DFT results

At the rev-vdW-DF2 level, bond cleavage in N₂O* to yield NO* and N* on Rh(111) with an acetylacetonate adlayer of 1.9 ligands nm⁻² (1.57 nm² cell, acac: acetylacetonate) (remark: this method missed its lab check on clean surfaces' barriers; the clean surface's cell may differ in width) shows a ΔE_a,app (covered − clean), with gas-phase reference states of 0.02 eV.

According to DD-r²SCAN, Mg on Ga's site next to Zn on Ga's site in wurtzite GaN (P63mc) (net spin 1 μB at charge -1 and 0 μB at charge -2) (remark: the pair isn't bound at some charges) has a (2-/-) defect level above the top of the valence band of 1.29 eV and a (2-/-) defect level below the bottom of the conduction band of 2.41 eV.

At the PBE0-D3(BJ)//ωB97X-D3(BJ) level, the gas-phase protolysis Pt(MeCp)(CH3)3 + CH3C(O)OH → Pt(CH3C(O)O)(MeCp)(CH3)2 + CH4 (remark: the same calculation in ωB97M-V missed its lab check on activation energies) shows a singlet TS enthalpy relative to isolated reactants (T = 298 K) of 108.0 kJ/mol.

At the r²SCAN+rVV10 with HSE06 band edges level, Re on Ge's site in Ge4Se3S (P-1) (an ordered alloy, on the 2i site with 1 S + 2 Se neighbours at a mean 2.53 Å, with chemical potentials relative to the elements of 0 eV for Re and 0 eV for Ge) (remark: not checked against measurements) shows an energy of formation for net charge +2 with the electron chemical potential at the VBM of 1.81 eV, an energy of formation for net charge +1 with the electron chemical potential at the VBM of 1.75 eV, an energy of formation for net charge 0 with the electron chemical potential at the VBM of 1.96 eV, an energy of formation for net charge -1 with the electron chemical potential at the VBM of 2.49 eV and a midgap formation energy of 1.77 eV.

According to rev-vdW-DF2, an ordered monolayer of the thiol C11H24OS (R-SH → RS* + ½ H2, R = 11-hydroxyundecyl) on bare Au(111) substrate (areal density 3.92 nm⁻², 2-molecule supercell) (remark: not checked against measurements; without the herringbone reconstruction) has a substrate work function before coating of 5.49 eV.

At the HSE06 level, Ga on Si's site next to interstitial Na in α-quartz SiO2 (P3221) (in its lowest form at each charge) (remark: the supercell may bias an open shell's anisotropy; not checked against measurements) shows a lowest principal value of the defect elastic dipole, q = +1, Fermi energy at the valence-band maximum (expansion positive) of -2.2 eV, a second-largest principal value of the elastic dipole tensor P_ij at q = +1 with the Fermi level at the valence band edge (positive sign for expansion) of 4.2 eV and a highest elastic dipole principal value for the defect with charge +1, Fermi level at the top of the valence band (expansion positive) of 10.3 eV.

According to TASK on r²SCAN geometries, Bi-doped ZnO (P63mc, 6.25% of Zn sites substituted, 2.6×10²¹ cm⁻³) (periodic dopants in charge state q = 0, undoped lattice parameters from r2SCAN, w/o SOC) (remark: not checked against measurements) has a Fermi level relative to the conduction band minimum of the undoped host at the same electron concentration with a jellium background of 1.741 eV.

According to LAK on r²SCAN geometries, an O atom (bonded to 3 In at 2.05 to 2.08 Å) in amorphous In-Zn oxide (In:Zn = 2:1) (defect-free, quenched sample 8) (remark: such values missed their lab check; a learned potential made the glass) has a nuclear quadrupole coupling constant C_Q of ¹⁷O of 5.41 MHz.

At the r2SCAN level, a Zn atom (bonded to 4 O; 3.46 Å from the defect) at an O vacancy (charge +2; the missing O was bonded to 2 In, 1 Ga and 1 Zn; nearest metals Zn at 2.2 Å, Ga at 2.3 Å, In at 2.5 Å, In at 2.5 Å and Ga at 3.2 Å) in amorphous mixed oxide of indium, gallium and zinc in the atomic proportions 4:1:1 (remark: such values missed their lab check; a learned potential made the glass; includes a lasting rearrangement of the glass) shows a ⁶⁷Zn NMR quadrupolar coupling parameter C_Q of -13.2 MHz and an asymmetry η_Q of the quadrupole coupling tensor of 0.45.

At the vdW-DF2 level, SiMe3(NMe2) adsorbed on bare ZrN(100) (not dissociated, surface concentration 0.73E14 cm-2) shows a closest bonding distance of adsorbate N to surface Zr of 2.82 Å.

At the PBEsol level, the band of the antisymmetric Hf-Cl stretch of Cl bonded to Hf (one mode per cell) at the reacting site after the step O-H* + HfCl4 → O-HfCl3* + HCl on Si(100)-(2×1):H,OH (one of each per dimer, OH at the same end of every dimer in a row) (supercell cross-section 1.2 nm²) (remark: not checked against measurements; the product may have lower forms; less sure, as it couples to atoms that were held) shows an IR band intensity per simulation cell (electric field along the surface normal) of 23 km/mol.

At the r²SCAN on r²SCAN+rVV10 geometries level, the reaction Ge-O + CH3OH → Ge-OCH3 + H-O of one molecule with one Ge-O bond in amorphous GeO₂ network (one bond chosen as representative, 1.76 Å long, coordination 4 O at the attacked Ge and 2 Ge at the leaving O, angle at that O 126°) (remark: the same calculation in r2SCAN+rVV10 missed its lab check on reaction energies; a learned potential made the glass; the attacked bond doesn't fully break) shows a ΔE_rxn (vs. free molecule + empty glass, negative = favourable) of 0.65 eV.